DFT-r2SCAN gives α-PdCl$_{2}$ a density ρ of 4.01 g cm⁻³, a signed distance to the hull of all other phases (positive above) of 31 meV atom⁻¹ and a cohesive energy of 2.87 eV atom⁻¹. Measurements on PdCl2 (Pnnm) find a density of 4 g/cm³ (rhombic). Measurements on PdCl2 (phase not stated) find a cohesive energy of 2.83 eV per atom (heats of formation). r²SCAN+rVV10 gives Ba3TiTe5 in Imm2 a density ρ of 6.05 g cm⁻³, a signed distance to the hull of all other phases (positive above) of 43 meV atom⁻¹ and a cohesive energy of 4.32 eV atom⁻¹. DFT-r2SCAN predicts that vacancy-ordered double perovskite Cs$_{2}$SnCl$_{6}$ has a density ρ of 3.44 g cm⁻³ and a cohesive energy of 3.18 eV atom⁻¹. DFT-r2SCAN gives rhombohedral Sn$_{4}$As$_{2}$Te in R$\bar{3}$m, no. 166 a density ρ of 6.50 g cm⁻³, a signed distance to the hull of all other phases (positive above) of 40 meV atom⁻¹ and an electronic DOS g(E$_{F}$) of 0.22 per eV per atom. r²SCAN+U gives cubic TlNbWO$_{6}$ in F$\bar{4}$3m, no. 216 a density ρ of 7.87 g cm⁻³ and a signed distance to the hull of all other phases (positive above) of 153 meV atom⁻¹. DFT-r2SCAN predicts that orthorhombic TiTaO$_{3}$N in P2$_{1}$2$_{1}$2$_{1}$, no. 19 has a density ρ of 8.17 g cm⁻³, a signed distance to the hull of all other phases (positive above) of 105 meV atom⁻¹ and a cohesive energy of 6.97 eV atom⁻¹. DFT-r2SCAN predicts that ZrN in R-3m has a density ρ of 7.24 g cm⁻³, a signed distance to the hull of all other phases (positive above) of 33 meV atom⁻¹, a cohesive energy of 7.15 eV atom⁻¹ and an electronic DOS g(E$_{F}$) of 0.34 per eV per atom. Experiment gives ZrN (NaCl type, Fm-3m) a cohesive energy of 7.25 eV per atom. Experiment gives ZrN (cubic, Fm-3m) a density of 7.35 g/cm³ (theoretical density). DFT-r2SCAN gives tetragonal V$_{2}$Mo in I4/mmm, no. 139 a density ρ of 7.85 g cm⁻³, a signed distance to the hull of all other phases (positive above) of 12 meV atom⁻¹, a cohesive energy of 5.08 eV atom⁻¹ and an electronic DOS g(E$_{F}$) of 1.21 per eV per atom. DFT-r2SCAN predicts that trigonal LaAlN$_{2}$ in P3$_{1}$21, no. 152 has a density ρ of 5.50 g cm⁻³, a signed distance to the hull of all other phases (positive above) of 0 meV atom⁻¹ and a cohesive energy of 5.87 eV atom⁻¹. r²SCAN+rVV10 predicts that tetragonal ordered Mg$_{2.75}$Hg$_{0.25}$As$_{2}$ in I4$_{1}$, no. 80 has a density ρ of 3.73 g cm⁻³, a signed distance to the hull of all other phases (positive above) of 39 meV atom⁻¹ and a cohesive energy of 2.94 eV atom⁻¹. DFT-r2SCAN gives monoclinic Be$_{5}$O$_{5}$H in Cm, no. 8 a density ρ of 2.68 g cm⁻³, a signed distance to the hull of all other phases (positive above) of 143 meV atom⁻¹ and a cohesive energy of 5.79 eV atom⁻¹. DFT-r2SCAN predicts that Nb$_{2}$BS MAX phase has a density ρ of 6.68 g cm⁻³, a signed distance to the hull of all other phases (positive above) of -12 meV atom⁻¹, a cohesive energy of 6.52 eV atom⁻¹ and an electronic DOS g(E$_{F}$) of 0.32 per eV per atom.